compound, symmetry, method, remark, "E_mix (ref. BaMgPdZn and BaMgPdCd, both R3m) [meV atom⁻¹]"
Ba3Mg3Pd3Zn2Cd, Cm, AM05, doubtful: it includes the strain energy of another functional's geometry, 1.617